clean GaN(10-10), neutral As atom on N's site, 1.32 nm² cell by r²SCAN+rVV10 -> average As–host bond length in the topmost atomic layer 2.39 Å, average bond distance ⟨r⟩ to the surrounding host atoms for As in the second atomic plane 2.31 Å, avg. As-host bond length (As in atomic layer 3) 2.29 Å, mean As-host bond length in the third subsurface layer 2.26 Å, mean As-host bond distance (As in the 6th atomic layer) 2.25 Å